| formula | space group | case | theory | E_form [eV] |
|---|---|---|---|---|
| CuCaAs | P-6m2 | neutral Ca vacancy defect (VCa), 24 atoms per supercell, pure elements as reference | r²SCAN+D3(BJ) | 3.73 |